Computed values

* V₂TaIr in P4₂/mmc: PBEsol lowest zone-center optical phonon frequency (negative if imaginary) 114.3 cm^-1, phonon-limited in-plane resistivity ρab at room temperature 33.91 micro-ohm cm, c-axis ρe-ph at room temperature 35.51 micro-ohm cm, e-ph coupling constant 0.427, electronic mean free path at room temperature 4.487 nm
* In₃GaB₂P₆ in P3m1: r²SCAN lowest zone-center optical phonon frequency (negative if imaginary) 39.47 cm^-1